DFT results

According to HISS, an N vacancy near the interface of Si3N4 on the polar faces of Al0.25Ga0.75N (1.8 Å into the amorphous Si3N4 from interface 2, the N face, (000-1), of Al0.25Ga0.75N against Si3N4, at a site bonded to 3 Si) (remark: one site in one model; the same calculation in HSE06 missed its lab check) has a defect transition level (+3/+2) above EV of Al0.25Ga0.75N of 1.54 eV, a defect transition level (+2/+1) above EV of Al0.25Ga0.75N of 2.44 eV and a defect transition level (+1/-1) above EV of Al0.25Ga0.75N of 2.79 eV.
According to TASK, a Ga dangling bond (backed by three N) with added Cl near the interface of Al2O3 on Al0.25Ga0.75N(0001) (0.8 Å from the Al2O3/Ga-face Al0.25Ga0.75N(0001) interface (interface 1), on the Al0.25Ga0.75N side) (remark: one site in one model; one charge is only metastable; a lower structure may be missing; the passivant also bonds to other atoms; the same calculation in HSE06 missed its lab check) has a defect transition level (+2/+1) above EV of Al0.25Ga0.75N of -0.62 eV and a defect transition level (+2/0) above EV of Al0.25Ga0.75N of -0.57 eV.